CSiGe (Cm) was studied in PBE, where its mean bond length between the C site and its 4 nearest neighbours equals 1.896 angstrom.